Al3 Fe2 Ru1 [P4/mmm], Fe_Ru⁰, pure-element reservoirs, 24-atom supercell by PBEsol (remark: doubtful: it relaxed to a cell whose proportions differ from the given one's by over 8%) => formation energy 0.58 eV
Ga4Ge2SeS [I-4] by SOGGA11-X => calculated band gap 2.69 eV